First-principles data

## 4H-SiC, interstitial titanium, 4H polytype, charge state +2, S = 1, approximate C_3v symmetry
PBEsol on HSE06 geometries results
net spin on all the C atoms: 0.59 electrons
net spin on all the Si atoms: 0.44 electrons
net spin on all the Ti atoms: 0.97 electrons